Relaxed structures from a DFT study of CH2CCHC adsorbed on Al/Ru-terminated RuAl(110)

They can include metastable forms and reference structures, such as a clean host or a free molecule. Learned potentials proposed many of the starting structures, and made any amorphous part.

A slab (Al32C4H3Ru32), relaxed in rev-vdW-DF2 with the first 32 atoms held:
71
Lattice="10.3674 0 0 -3.4558 9.7744 0 0 0 22.5" pbc="T T F"
Ru 0.864 1.222 6
Al 3.456 1.222 6
Ru 6.048 1.222 6
Al 8.639 1.222 6
Al 0 3.665 6
Ru 2.592 3.665 6
Al 5.184 3.665 6
Ru 7.776 3.665 6
Ru -0.864 6.109 6
Al 1.728 6.109 6
Ru 4.32 6.109 6
Al 6.912 6.109 6
Al -1.728 8.553 6
Ru 0.864 8.553 6
Al 3.456 8.553 6
Ru 6.048 8.553 6
Al 0 0 8.116
Ru 2.592 0 8.116
Al 5.184 0 8.116
Ru 7.776 0 8.116
Ru -0.864 2.444 8.116
Al 1.728 2.444 8.116
Ru 4.32 2.444 8.116
Al 6.912 2.444 8.116
Al -1.728 4.887 8.116
Ru 0.864 4.887 8.116
Al 3.456 4.887 8.116
Ru 6.048 4.887 8.116
Ru -2.592 7.331 8.116
Al 0 7.331 8.116
Ru 2.592 7.331 8.116
Al 5.184 7.331 8.116
Ru 0.864 1.224 10.229
Al 3.465 1.233 10.223
Ru 6.053 1.226 10.211
Al 8.642 1.203 10.186
Ru 7.752 3.633 10.176
Al 0.002 3.652 10.23
Ru 2.569 3.671 10.229
Al 5.17 3.668 10.219
Ru -0.836 6.125 10.203
Al 1.748 6.127 10.212
Ru 4.326 6.101 10.22
Al 6.89 6.115 10.247
Ru 6.061 8.543 10.219
Al -1.734 8.553 10.211
Ru 0.862 8.571 10.197
Al 3.452 8.551 10.222
Al 8.559 4.921 12.051
Ru 7.796 0.052 12.285
Al 1.779 2.405 12.328
Ru 4.331 2.49 12.316
Ru 2.56 7.32 12.317
Al 0.005 7.358 12.305
Al 5.132 7.369 12.298
Ru -0.873 9.75 12.297
Al 5.182 0.017 12.352
Al 6.896 2.451 12.364
Ru 9.48 2.471 12.405
Ru 0.822 4.84 12.424
Al 3.445 4.904 12.366
Ru 6.088 4.873 12.449
Al -3.447 9.763 12.388
Ru 7.724 7.328 12.466
C -0.681 4.018 13.566
C 7.612 5.551 13.868
C -1.41 5.018 14.255
C 7.225 6.778 14.53
H 6.181 6.915 14.818
H -0.918 5.557 15.077
H -2.443 7.213 15.258

A slab (Al32C4H3Ru32), relaxed in rev-vdW-DF2 with the first 32 atoms held:
71
Lattice="10.3674 0 0 -3.4558 9.7744 0 0 0 22.5" pbc="T T F"
Ru 0.864 1.222 6
Al 3.456 1.222 6
Ru 6.048 1.222 6
Al 8.639 1.222 6
Al 0 3.665 6
Ru 2.592 3.665 6
Al 5.184 3.665 6
Ru 7.776 3.665 6
Ru -0.864 6.109 6
Al 1.728 6.109 6
Ru 4.32 6.109 6
Al 6.912 6.109 6
Al -1.728 8.553 6
Ru 0.864 8.553 6
Al 3.456 8.553 6
Ru 6.048 8.553 6
Al 0 0 8.116
Ru 2.592 0 8.116
Al 5.184 0 8.116
Ru 7.776 0 8.116
Ru -0.864 2.444 8.116
Al 1.728 2.444 8.116
Ru 4.32 2.444 8.116
Al 6.912 2.444 8.116
Al -1.728 4.887 8.116
Ru 0.864 4.887 8.116
Al 3.456 4.887 8.116
Ru 6.048 4.887 8.116
Ru -2.592 7.331 8.116
Al 0 7.331 8.116
Ru 2.592 7.331 8.116
Al 5.184 7.331 8.116
Ru 0.851 1.233 10.219
Al 3.446 1.235 10.212
Ru 6.037 1.231 10.2
Al 8.631 1.178 10.201
Ru 7.763 3.62 10.157
Al 0.01 3.69 10.226
Ru 2.586 3.678 10.236
Al 5.186 3.678 10.22
Ru -0.877 6.13 10.22
Al 1.707 6.109 10.244
Ru 4.314 6.098 10.221
Ru 6.095 8.522 10.223
Al -1.705 8.575 10.226
Ru 0.883 8.575 10.181
Al 3.477 8.561 10.21
Al 6.912 6.082 10.264
Al 8.526 4.635 12.2
Ru 7.776 0.004 12.319
Ru 2.574 0.108 12.313
Al 5.184 0.05 12.334
Ru 9.52 2.337 12.27
Al 6.883 2.427 12.34
Ru 4.302 2.486 12.296
Ru 2.619 7.372 12.295
Al 5.185 7.357 12.273
Al 0.084 7.57 12.322
Al 1.698 2.562 12.361
Al 3.405 4.923 12.371
Al 6.936 9.687 12.363
Ru 6.047 4.896 12.509
Ru 0.673 5.064 12.453
Ru -2.497 7.232 12.464
C -0.833 6.025 13.384
C 7.166 5.857 13.987
C -1.867 6.196 14.362
C 5.926 5.559 14.618
H 5.186 6.339 14.823
H -1.676 6.664 15.337
H 5.923 4.755 15.362

A slab (Al32C4H3Ru32), relaxed in rev-vdW-DF2 with the first 32 atoms held:
71
Lattice="10.3674 0 0 -3.4558 9.7744 0 0 0 22.5" pbc="T T F"
Ru 0.864 1.222 6
Al 3.456 1.222 6
Ru 6.048 1.222 6
Al 8.639 1.222 6
Al 0 3.665 6
Ru 2.592 3.665 6
Al 5.184 3.665 6
Ru 7.776 3.665 6
Ru -0.864 6.109 6
Al 1.728 6.109 6
Ru 4.32 6.109 6
Al 6.912 6.109 6
Al -1.728 8.553 6
Ru 0.864 8.553 6
Al 3.456 8.553 6
Ru 6.048 8.553 6
Al 0 0 8.116
Ru 2.592 0 8.116
Al 5.184 0 8.116
Ru 7.776 0 8.116
Ru -0.864 2.444 8.116
Al 1.728 2.444 8.116
Ru 4.32 2.444 8.116
Al 6.912 2.444 8.116
Al -1.728 4.887 8.116
Ru 0.864 4.887 8.116
Al 3.456 4.887 8.116
Ru 6.048 4.887 8.116
Ru -2.592 7.331 8.116
Al 0 7.331 8.116
Ru 2.592 7.331 8.116
Al 5.184 7.331 8.116
Ru 0.844 1.234 10.221
Al 3.453 1.202 10.203
Ru 6.034 1.228 10.207
Al 8.616 1.188 10.2
Ru 7.815 3.646 10.23
Al 0.016 3.684 10.232
Ru 2.619 3.689 10.185
Al 5.217 3.685 10.203
Ru -0.865 6.114 10.231
Al 1.722 6.123 10.191
Ru 4.312 6.112 10.206
Al 6.903 6.087 10.22
Ru 6.048 8.528 10.186
Al -1.721 8.574 10.246
Ru 0.846 8.562 10.241
Al 3.443 8.553 10.229
Al 1.919 2.422 12.171
Ru 4.415 2.428 12.265
Al 3.478 4.867 12.34
Ru 6.035 4.878 12.327
Al 8.597 4.93 12.316
Ru 2.553 7.259 12.302
Al 5.148 7.327 12.349
Ru 7.734 7.327 12.292
Ru 4.307 9.764 12.308
Al 6.856 9.75 12.259
Al 6.938 2.441 12.354
Ru 9.499 2.453 12.389
Al -0.031 7.328 12.37
Al 1.727 9.729 12.358
Ru 2.516 0.029 12.541
Ru 0.884 4.812 12.454
C 0.464 3.278 13.546
C 1.479 1.017 13.994
C 0.615 2.085 14.361
C -1.393 9.674 14.663
H -2.044 8.862 15.011
H 2.943 0.061 15.296
H 0.228 2.099 15.388

A slab (Al32C4H3Ru32), relaxed in rev-vdW-DF2 with the first 32 atoms held:
71
Lattice="10.3674 0 0 -3.4558 9.7744 0 0 0 22.5" pbc="T T F"
Ru 0.864 1.222 6
Al 3.456 1.222 6
Ru 6.048 1.222 6
Al 8.639 1.222 6
Al 0 3.665 6
Ru 2.592 3.665 6
Al 5.184 3.665 6
Ru 7.776 3.665 6
Ru -0.864 6.109 6
Al 1.728 6.109 6
Ru 4.32 6.109 6
Al 6.912 6.109 6
Al -1.728 8.553 6
Ru 0.864 8.553 6
Al 3.456 8.553 6
Ru 6.048 8.553 6
Al 0 0 8.116
Ru 2.592 0 8.116
Al 5.184 0 8.116
Ru 7.776 0 8.116
Ru -0.864 2.444 8.116
Al 1.728 2.444 8.116
Ru 4.32 2.444 8.116
Al 6.912 2.444 8.116
Al -1.728 4.887 8.116
Ru 0.864 4.887 8.116
Al 3.456 4.887 8.116
Ru 6.048 4.887 8.116
Ru -2.592 7.331 8.116
Al 0 7.331 8.116
Ru 2.592 7.331 8.116
Al 5.184 7.331 8.116
Ru 0.874 1.213 10.201
Al 3.465 1.209 10.213
Ru 6.06 1.212 10.219
Al 8.647 1.267 10.202
Ru 2.572 3.644 10.182
Al 5.161 3.643 10.226
Al -0.022 3.658 10.209
Ru 7.728 3.697 10.222
Ru -0.858 6.12 10.222
Al 1.748 6.11 10.245
Ru 4.332 6.089 10.22
Al -1.731 8.541 10.219
Ru 0.868 8.541 10.236
Al 3.444 8.528 10.226
Ru 6.058 8.598 10.156
Al 6.911 6.138 10.264
Al 5.296 7.584 12.2
Al 0.024 0.019 12.339
Ru 7.753 0.107 12.269
Ru 4.338 2.338 12.314
Ru -0.863 2.443 12.319
Al 1.73 2.393 12.334
Al 3.372 4.651 12.323
Ru 0.836 4.845 12.295
Al 8.637 4.863 12.273
Ru -0.85 9.731 12.296
Al 6.889 2.533 12.363
Al 0.051 7.294 12.372
Al 1.752 9.658 12.361
Ru 5.953 4.989 12.463
Ru 2.782 7.156 12.454
Ru 7.776 7.325 12.51
C 4.288 6.195 13.387
C 6.658 6.36 13.987
C 5.323 6.02 14.363
C 7.899 6.657 14.617
H -1.729 5.877 14.822
H 5.133 5.549 15.335
H -2.465 7.46 15.364

A slab (Al32C4H3Ru32), relaxed in rev-vdW-DF2 with the first 32 atoms held:
71
Lattice="10.3674 0 0 -3.4558 9.7744 0 0 0 22.5" pbc="T T F"
Ru 0.864 1.222 6
Al 3.456 1.222 6
Ru 6.048 1.222 6
Al 8.639 1.222 6
Al 0 3.665 6
Ru 2.592 3.665 6
Al 5.184 3.665 6
Ru 7.776 3.665 6
Ru -0.864 6.109 6
Al 1.728 6.109 6
Ru 4.32 6.109 6
Al 6.912 6.109 6
Al -1.728 8.553 6
Ru 0.864 8.553 6
Al 3.456 8.553 6
Ru 6.048 8.553 6
Al 0 0 8.116
Ru 2.592 0 8.116
Al 5.184 0 8.116
Ru 7.776 0 8.116
Ru -0.864 2.444 8.116
Al 1.728 2.444 8.116
Ru 4.32 2.444 8.116
Al 6.912 2.444 8.116
Al -1.728 4.887 8.116
Ru 0.864 4.887 8.116
Al 3.456 4.887 8.116
Ru 6.048 4.887 8.116
Ru -2.592 7.331 8.116
Al 0 7.331 8.116
Ru 2.592 7.331 8.116
Al 5.184 7.331 8.116
Ru 0.851 1.222 10.236
Al 3.44 1.226 10.213
Ru 6.034 1.197 10.181
Al 8.633 1.241 10.244
Al -0.02 3.647 10.226
Al 5.17 3.636 10.226
Ru 2.578 3.674 10.219
Ru 7.752 3.67 10.22
Ru -0.825 6.135 10.156
Al 1.767 6.132 10.201
Ru 4.365 6.074 10.223
Al -1.738 8.546 10.219
Al 3.455 8.529 10.209
Ru 0.852 8.559 10.2
Ru 6.056 8.562 10.222
Al 6.938 6.118 10.264
Al -1.526 5.077 12.2
Al 6.715 2.285 12.323
Ru 4.213 2.426 12.314
Ru 0.972 4.904 12.269
Ru 2.59 7.331 12.319
Al 5.161 7.32 12.273
Al 0.009 7.361 12.339
Ru 4.289 9.734 12.295
Ru -0.91 9.773 12.296
Al 1.679 9.759 12.334
Al 10.316 0.036 12.371
Al 1.609 2.428 12.361
Al 3.548 4.895 12.363
Ru 9.274 2.564 12.453
Ru 6.174 4.831 12.464
Ru 7.769 7.329 12.509
C 7.866 3.664 13.385
C 7.236 5.953 13.987
C 7.359 4.581 14.362
C 7.101 7.222 14.616
H 6.118 7.658 14.821
H 6.979 4.245 15.336
H -2.51 7.496 15.361
